When an alpha-ThSi2-type lanthanum disilicide(103) slab is calculated with DFT (r2SCAN), the E$_{vac}$ − E$_{F}$ is 4.03 eV.